First-principles data

ZnMe2 adsorbed on bare CoSi2(111), ending in a Si-Co-Si trilayer, coverage 0.91 per nm², intact / r²SCAN+rVV10 (remark: at best metastable, as a reacted form is lower in r2SCAN+rVV10) / deformation energy of the substrate 0.00 eV / E_def(adsorbate) 0.04 eV / adsorbate-surface interaction energy E_int at the adsorbed geometry -0.48 eV / Ec^nl contribution to E_ads -0.27 eV
3-hexyne adsorbed on β-Si3N4(0001) with 6.0 NH2 and 6.0 NH per nm², coverage 0.67 per nm², intact / r²SCAN+rVV10 / deformation energy of the substrate 0.01 eV / E_def(adsorbate) 0.01 eV / adsorbate-surface interaction energy E_int at the adsorbed geometry -0.55 eV / Ec^nl contribution to E_ads -0.31 eV
O₂ on an otherwise clean Cu(100) surface, undissociated, 0.99 molecules/nm² / r²SCAN+rVV10 / deformation energy of the substrate 0.16 eV / E_def(adsorbate) 1.80 eV / adsorbate-surface interaction energy E_int at the adsorbed geometry -4.01 eV / Ec^nl contribution to E_ads -0.18 eV / zero-point vibrational energy difference upon adsorption 0.05 eV / highest harmonic wavenumber of the adsorbate 678 cm⁻¹
Mo(NtBu)2(NMe2)2 adsorbed on TiN(111), with a full layer of O in the places of the next N, and H on one O in three, undissociated, 0.62 molecules/nm² / r²SCAN+rVV10 (remark: an idealized termination; at best metastable, as a reacted form is lower in r2SCAN+rVV10) / deformation energy of the substrate 0.01 eV / E_def(adsorbate) 0.04 eV / adsorbate-surface interaction energy E_int at the adsorbed geometry -1.05 eV / Ec^nl contribution to E_ads -0.75 eV
WF₆ adsorbed on an α-cristobalite SiO₂(101) slab carrying 4.9 F per nm², undissociated, 0.61 molecules/nm² / r²SCAN+rVV10 / deformation energy of the substrate 0.01 eV / E_def(adsorbate) 0.01 eV / adsorbate-surface interaction energy E_int at the adsorbed geometry -0.35 eV / Ec^nl contribution to E_ads -0.22 eV
COS adsorbed on hydroxylated anatase TiO2(001), with 4.7 terminal OH per nm², coverage 0.78 per nm², intact / r²SCAN+rVV10 (remark: the real surface's reconstruction is left out) / deformation energy of the substrate 0.01 eV / E_def(adsorbate) 0.00 eV / adsorbate-surface interaction energy E_int at the adsorbed geometry -0.43 eV / Ec^nl contribution to E_ads -0.20 eV / zero-point vibrational energy difference upon adsorption 0.02 eV / highest harmonic wavenumber of the adsorbate 2093 cm⁻¹
clean NiAl(110) with adsorbed SiHCl₃, undissociated, 1.08 molecules/nm² / r²SCAN+rVV10 (remark: at best metastable, as a reacted form is lower in r2SCAN+rVV10) / deformation energy of the substrate 0.00 eV / E_def(adsorbate) 0.00 eV / adsorbate-surface interaction energy E_int at the adsorbed geometry -0.35 eV / Ec^nl contribution to E_ads -0.27 eV / zero-point vibrational energy difference upon adsorption 0.01 eV / highest harmonic wavenumber of the adsorbate 2298 cm⁻¹
SiH2(NHtBu)2 adsorbed on fluorinated β-Ga2O3(010), with 2.9 terminal F and 8.7 bridging F per nm², undissociated, 0.49 molecules/nm² / r²SCAN+rVV10 (remark: the surface is metastable, as it has a lower form; at best metastable, as a reacted form is lower in r2SCAN+rVV10; a bond of the surface opens) / deformation energy of the substrate 1.76 eV / E_def(adsorbate) 0.70 eV / adsorbate-surface interaction energy E_int at the adsorbed geometry -4.89 eV / Ec^nl contribution to E_ads -0.82 eV
HfCl₄ adsorbate on monoclinic HfO₂(001) bearing 7.6 bridging F per nm² from fluorination, undissociated, 0.95 molecules/nm² / r²SCAN+rVV10 (remark: one of several forms of this termination; the surface is metastable, as it has a lower form) / deformation energy of the substrate 0.95 eV / E_def(adsorbate) 1.37 eV / adsorbate-surface interaction energy E_int at the adsorbed geometry -4.86 eV / Ec^nl contribution to E_ads -0.58 eV / zero-point vibrational energy difference upon adsorption 0.03 eV / highest harmonic wavenumber of the adsorbate 393 cm⁻¹
BMe3 adsorbed on amorphous Al2O3 with 7.2 OH per nm², undissociated, 0.90 molecules/nm² / r²SCAN+rVV10 (remark: one small patch, and a learned potential made the glass; the surface is metastable, as it has a lower form) / deformation energy of the substrate 0.22 eV / E_def(adsorbate) 0.89 eV / adsorbate-surface interaction energy E_int at the adsorbed geometry -2.10 eV / Ec^nl contribution to E_ads -0.31 eV
GeH4 adsorbed on bare Al(111), coverage 0.91 per nm², intact / r²SCAN+rVV10 / deformation energy of the substrate 0.00 eV / E_def(adsorbate) 0.00 eV / adsorbate-surface interaction energy E_int at the adsorbed geometry -0.20 eV / Ec^nl contribution to E_ads -0.12 eV / zero-point vibrational energy difference upon adsorption 0.01 eV / highest harmonic wavenumber of the adsorbate 2156 cm⁻¹
RuCp2 adsorbed on bare θ-TaN(0001), ending in Ta, undissociated, 1.12 molecules/nm² / r²SCAN+rVV10 (remark: the program warned about an electronic state; partly dissociated, with a bond stretched by over 18%; the surface is metastable, as it has a lower form) / deformation energy of the substrate 0.38 eV / E_def(adsorbate) 8.44 eV / adsorbate-surface interaction energy E_int at the adsorbed geometry -13.36 eV / Ec^nl contribution to E_ads -1.18 eV
NH3 adsorbed on bare AlN(10-10), coverage 1.08 per nm², intact / r²SCAN+rVV10 / deformation energy of the substrate 0.22 eV / E_def(adsorbate) 0.05 eV / adsorbate-surface interaction energy E_int at the adsorbed geometry -2.21 eV / Ec^nl contribution to E_ads -0.14 eV / zero-point vibrational energy difference upon adsorption 0.11 eV / highest harmonic wavenumber of the adsorbate 3560 cm⁻¹
SiMe4 adsorbed on bare Ge(100), with buckled dimers (p(2×2)), coverage 0.78 per nm², intact / r²SCAN+rVV10 / deformation energy of the substrate 0.01 eV / E_def(adsorbate) 0.02 eV / adsorbate-surface interaction energy E_int at the adsorbed geometry -0.50 eV / Ec^nl contribution to E_ads -0.29 eV
SiH₃(NiPr₂) on an otherwise clean Ir(111) surface, undissociated, 0.98 molecules/nm² / r²SCAN+rVV10 (remark: at best metastable, as a reacted form is lower in r2SCAN+rVV10) / deformation energy of the substrate 0.00 eV / E_def(adsorbate) 0.02 eV / adsorbate-surface interaction energy E_int at the adsorbed geometry -0.95 eV / Ec^nl contribution to E_ads -0.68 eV
AlMe3 adsorbed on fluorinated bixbyite In2O3(111), with 3.4 bridging F per nm², coverage 0.56 per nm², intact / r²SCAN+rVV10 (remark: at best metastable, as a reacted form is lower in r2SCAN+rVV10) / deformation energy of the substrate 0.46 eV / E_def(adsorbate) 1.24 eV / adsorbate-surface interaction energy E_int at the adsorbed geometry -3.77 eV / Ec^nl contribution to E_ads -0.45 eV
clean RuAl(110) with adsorbed HCHO, undissociated, 1.00 molecules/nm² / r²SCAN+rVV10 / deformation energy of the substrate 0.24 eV / E_def(adsorbate) 2.07 eV / adsorbate-surface interaction energy E_int at the adsorbed geometry -4.27 eV / Ec^nl contribution to E_ads -0.23 eV / zero-point vibrational energy difference upon adsorption 0.02 eV / highest harmonic wavenumber of the adsorbate 3051 cm⁻¹
CF₂ adsorption complex on an isolated two-dimensional MoS₂ single layer, undissociated, 0.72 molecules/nm² / r²SCAN+rVV10 / deformation energy of the substrate 0.00 eV / E_def(adsorbate) 0.00 eV / adsorbate-surface interaction energy E_int at the adsorbed geometry -0.18 eV / Ec^nl contribution to E_ads -0.12 eV / zero-point vibrational energy difference upon adsorption 0.02 eV / highest harmonic wavenumber of the adsorbate 1191 cm⁻¹
Ta(NtBu)(NEt2)3 adsorbed on W(110), with half a layer of O in threefold hollows (2×1), coverage 0.59 per nm², intact / r²SCAN+rVV10 / deformation energy of the substrate 0.80 eV / E_def(adsorbate) 2.54 eV / adsorbate-surface interaction energy E_int at the adsorbed geometry -5.12 eV / Ec^nl contribution to E_ads -1.81 eV
HfI4 adsorbed on bare Co(0001), coverage 1.19 per nm², intact / r²SCAN+rVV10 / deformation energy of the substrate 0.25 eV / E_def(adsorbate) 3.41 eV / adsorbate-surface interaction energy E_int at the adsorbed geometry -7.91 eV / Ec^nl contribution to E_ads -1.26 eV / zero-point vibrational energy difference upon adsorption 0.00 eV / highest harmonic wavenumber of the adsorbate 124 cm⁻¹
RuCp2 adsorbed on Si(111), with one H on each top Si atom, undissociated, 0.87 molecules/nm² / r²SCAN+rVV10 / deformation energy of the substrate 0.00 eV / E_def(adsorbate) 0.00 eV / adsorbate-surface interaction energy E_int at the adsorbed geometry -0.39 eV / Ec^nl contribution to E_ads -0.34 eV
BF3 adsorbed on bare bixbyite Y2O3(111), coverage 0.52 per nm², intact / r²SCAN+rVV10 / deformation energy of the substrate 0.53 eV / E_def(adsorbate) 2.55 eV / adsorbate-surface interaction energy E_int at the adsorbed geometry -6.02 eV / Ec^nl contribution to E_ads -0.19 eV / zero-point vibrational energy difference upon adsorption 0.02 eV / highest harmonic wavenumber of the adsorbate 1237 cm⁻¹
HCl adsorbed on Pt(111), with a quarter layer of O in fcc hollows (2×2), coverage 0.94 per nm², intact / r²SCAN+rVV10 (remark: at best metastable, as a reacted form is lower in r2SCAN+rVV10) / deformation energy of the substrate 0.05 eV / E_def(adsorbate) 0.01 eV / adsorbate-surface interaction energy E_int at the adsorbed geometry -0.52 eV / Ec^nl contribution to E_ads -0.21 eV / zero-point vibrational energy difference upon adsorption 0.05 eV / highest harmonic wavenumber of the adsorbate 2714 cm⁻¹
trifluoroacetylacetone (enol) adsorbed on hydroxylated monoclinic ZrO2(-111), with 4.5 bridging OH per nm², coverage 0.75 per nm², intact / r²SCAN+rVV10 (remark: at best metastable, as a reacted form is lower in r2SCAN+rVV10; a bond of the surface opens) / deformation energy of the substrate 2.91 eV / E_def(adsorbate) 2.41 eV / adsorbate-surface interaction energy E_int at the adsorbed geometry -7.02 eV / Ec^nl contribution to E_ads -0.56 eV
SiCl4 adsorbed on 4H-SiC(000-1), with one H on each top C atom, coverage 1.02 per nm², intact / r²SCAN+rVV10 / deformation energy of the substrate 0.00 eV / E_def(adsorbate) 0.00 eV / adsorbate-surface interaction energy E_int at the adsorbed geometry -0.34 eV / Ec^nl contribution to E_ads -0.28 eV / zero-point vibrational energy difference upon adsorption 0.01 eV / highest harmonic wavenumber of the adsorbate 616 cm⁻¹
HF on an otherwise clean Rh(111) surface, undissociated, 1.01 molecules/nm² / r²SCAN+rVV10 / deformation energy of the substrate 0.01 eV / E_def(adsorbate) 0.01 eV / adsorbate-surface interaction energy E_int at the adsorbed geometry -0.30 eV / Ec^nl contribution to E_ads -0.10 eV / zero-point vibrational energy difference upon adsorption 0.02 eV / highest harmonic wavenumber of the adsorbate 3718 cm⁻¹
tricarbonyl(2,3-dimethylbutadiene)ruthenium adsorbed on Mo(110), with half a layer of O in threefold hollows (2×1), coverage 0.89 per nm², intact / r²SCAN+rVV10 (remark: at best metastable, as a reacted form is lower in r2SCAN+rVV10) / deformation energy of the substrate 0.64 eV / E_def(adsorbate) 3.52 eV / adsorbate-surface interaction energy E_int at the adsorbed geometry -5.83 eV / Ec^nl contribution to E_ads -1.13 eV
TiCl4 adsorbed on bare MgO(100), coverage 0.71 per nm², intact / r²SCAN+rVV10 (remark: a bond of the surface opens) / deformation energy of the substrate 1.56 eV / E_def(adsorbate) 2.70 eV / adsorbate-surface interaction energy E_int at the adsorbed geometry -6.57 eV / Ec^nl contribution to E_ads -0.46 eV / zero-point vibrational energy difference upon adsorption 0.04 eV / highest harmonic wavenumber of the adsorbate 749 cm⁻¹
HfCl₄ adsorbed on the hydroxylated (101̄0) surface of wurtzite ZnO carrying 3.0 terminal OH, 3.0 bridging OH and 3.0 H₂O per nm², undissociated, 0.75 molecules/nm² / r²SCAN+rVV10 (remark: a bond of the surface opens) / deformation energy of the substrate 3.01 eV / E_def(adsorbate) 2.64 eV / adsorbate-surface interaction energy E_int at the adsorbed geometry -8.02 eV / Ec^nl contribution to E_ads -0.66 eV / zero-point vibrational energy difference upon adsorption 0.03 eV / highest harmonic wavenumber of the adsorbate 335 cm⁻¹
SiMe3(OMe) adsorbed on bare β-Mo2N(001), undissociated, 0.69 molecules/nm² / r²SCAN+rVV10 (remark: the surface is metastable, as it has a lower form) / deformation energy of the substrate 0.10 eV / E_def(adsorbate) 0.17 eV / adsorbate-surface interaction energy E_int at the adsorbed geometry -1.56 eV / Ec^nl contribution to E_ads -0.58 eV